formula, space group, system, theory, result
Cu2Hg0.75Co0.25SnS4, #121, configurationally random alloy, DFT (r2SCAN), average nearest-neighbor distance d(Hg–S) 2.56 Å; average nearest-neighbor distance d(Co–S) 2.31 Å
In1.792Sc0.208O3, #206, configurationally random alloy, DFT (r2SCAN), average nearest-neighbor distance d(In–O) 2.19 Å; average nearest-neighbor distance d(Sc–O) 2.14 Å